{"formula": "HgZn3S3Se", "sg": "P3m1", "xc": "GGA-PBEsol", "remark": "doubtful", "ε(0)": 11.6}
{"formula": "alpha-caesium chloride", "xc": "DFT-LDA", "ε(0)": 7.3, "observed": "static permittivity 7.2 (infrared reflectivity oscillator fit)"}
{"formula": "yttrium monoaluminate", "sg": "R-3c", "xc": "GGA-PBEsol", "ε(0)": 56.5, "observed": "YAlO3 (phase not stated): static permittivity 16 (77 K, at 10 GHz)"}
{"formula": "LiF", "sg": "Fm-3m", "case": "+1% uniaxial strain along [001], other dimensions held", "xc": "GGA-PBE", "ε(0)": 10.8, "observed": "unstrained LiF (Fm-3m): static permittivity 9 (298 K)"}
{"formula": "rhombohedral BaTiO3", "sg": "R3m", "case": "+4.5% biaxial strain in the (0001) plane, other dimensions held", "xc": "GGA-PBEsol", "ε(0)": 29.6, "observed": "unstrained BaTiO3 (trigonal, R3m): static permittivity 500 (173 to 203 K, approximate, below 1e8 Hz)"}
{"formula": "GaScN2", "sg": "P-4m2", "xc": "GGA-PBEsol", "ε(0)": 12.3}
{"formula": "ZrTiCo2As2", "sg": "P-4m2", "xc": "r²SCAN", "ε(0)": 27.8}
{"formula": "ordered Sn0.75Si0.25C", "sg": "P-43m", "case": "+1.5% (001) biaxial strain, out-of-plane dimension fixed", "xc": "GGA-PBEsol", "ε(0)": 13.6}